Calculated properties

LaLuO3 (Pnma) (-0.8% biaxial strain in the (010) plane) was studied in PBEsol, where its electron band mass equals 1.91 m_0. Within LDA, Cd3F2Br2Cl2 (Fmmm) (+0.5% uniaxial strain along [001]) is found to have an electron band mass of 0.28 m_0. RbCsI$_{2}$ (P-3m1) was studied in PBE, where its electron band mass equals 0.35 m_0. Pb3Ti2SnO9 (Pm) (+2.25% biaxial strain in the (001) plane, other dimensions held) was studied in LDA+U (remark: doubtful), where its electron band mass equals 1.04 m_0. Within WC, a sheet of PbSeO3 is found to have an electron band mass of 1.05 m_0. SnSiC2 (P63mc) was studied in r2SCAN, where its electron band mass equals 0.31 m_0. PbCsCl$_{2}$Br perovskite (P4/mmm) was studied in PBE, where its electron band mass equals 0.22 m_0. AuNaCs$_{2}$Cl$_{6}$ (I4/mmm) (+1.2% biaxial strain in the (110) plane) was studied in PBEsol, where its electron band mass equals 1.85 m_0. Within PBE+D3(BJ), Sn$_{4}$S$_{5}$Se$_{3}$ (P3m1) (+2% biaxial strain in the (0001) plane) is found to have an electron band mass of 0.34 m_0. Within revPBE, AlScYN$_{3}$ (I4mm) is found to have an electron band mass of 0.24 m_0. Al$_{3}$Ga$_{2}$P$_{5}$ (I-4m2) (at 6 GPa) was studied in PW91 (remark: doubtful), where its electron band mass equals 0.34 m_0. Within GLLB-SC, AuK$_{2}$As (Cmcm) (+1% biaxial strain in the (001) plane) is found to have an electron band mass of 0.36 m_0.